a capacitor at V = 0 (film: wurtzite Ga0.67Sc0.33N (0001), both electrodes: HfN (111) with Hf termination) (8 cation planes thick, ordered alloy with zigzag chains of the rarer cation, rock-salt HfN strained to fit the film, single domain, at the interface that the polarization points toward) was studied in r²SCAN+rVV10 (remark: not checked against measurements; an interface reacted), where its areal density of N(film)–Hf(electrode) contacts equals 31.7 per nm², its shortest N(film)–Hf(electrode) distance equals 2.12 Å, its average contact length d_avg from nitrogen in the film to hafnium in the electrode equals 2.13 Å, its areal density of Ga(film)–Hf(electrode) contacts equals 21.1 per nm², its shortest Ga(film)–Hf(electrode) distance equals 3.35 Å and its average contact length d_avg from gallium in the film to hafnium in the electrode equals 3.47 Å.